| compound | system | functional | remark | result |
|---|---|---|---|---|
| α-cristobalite SiO2(101) at 4.9 Si-CH3 groups/nm² | etch step (*O)3Si(CH3) + HF(g) + HF(g) → (*O)3SiF + CH4(g) + HF(g) (HF replacing CH3, with a second HF as the proton's relay), supercell cross-section 1.63 nm² | r2SCAN+rVV10 | - | zero-point energy correction to the barrier relative to the adsorbed reactant -0.11 eV; vibrational zero-point correction to the saddle-point energy relative to the infinitely separated reactants 0.05 eV; zero-point energy correction to the co-adsorption energy of the two reactant molecules 0.16 eV; zero-point correction ΔE_ZPE to the energy of reaction from isolated reactants to isolated products 0.04 eV |
| clean 2×1-reconstructed Si(001) surface containing rebonded SB steps | reaction Ge2H6(g) → Ge2H5* + H* (dissociative adsorption) at the two atoms of the upper terrace's last dimer (bare Si and bare Si), periodic surface cell, 4.73 nm² | r2SCAN+rVV10 | the steps were kept buckled, though a level form with spins is lower in some methods | ZPE correction to the activation barrier, relative to the adsorbed state -0.01 eV; ZPE contribution to the saddle-point energy relative to the separated reactants -0.01 eV; ZPE shift of the initial-state adsorption energy (before reaction) 0.00 eV; ZPE contribution to the overall reaction energy, from the separated reactants to the product 0.04 eV |
| otherwise clean Ge(001)-(2×1) surface | reaction AsH2* → AsH* + H* (decomposition of an adsorbed fragment; the group's H moves to a surface Ge atom that is bonded to its site, and its As atom bonds to a surface Ge atom that is bonded to its site) at neighbouring atoms of two dimers in one row (Ge-AsH2 and Ge-H), periodic surface cell, 2.56 nm² | r2SCAN+rVV10 | - | zero-point energy difference between transition state and initial state -0.06 eV; zero-point correction to ΔE_rxn 0.00 eV |
| (0001)-oriented β-Si3N4 covered by NH2 and NH species at respective areal densities of 6.0 and 6.0 per nm² | etch step (*N)2(*NH)ZrF + HF(g) + H2O(g) → (*N)2ZrF2···*NH2 + H2O(g) (HF adding across the Zr-N back bond (to *NH), with H2O as the proton's relay; Zr in place of the reacting Si atom; the site also has a dative bond to *NH), supercell cross-section 1.50 nm² | r2SCAN+rVV10 | a proton is already shared or passed in the adsorbed state | zero-point energy correction to the barrier relative to the adsorbed reactant 0.02 eV; zero-point energy correction to the co-adsorption energy of the two reactant molecules 0.12 eV |